DFT results

formula  space group  method  calculated density [g/cc]  average nearest-neighbor distance [Å]  a-axis lattice constant [Å]  b lattice parameter [Å]  c lattice constant [Å]  lattice angle β of the conventional cell [°]
Al₈C₃Ge₃  Cm, #8  PBE  3.402  2.168  19.11  3.179  7.586  95.66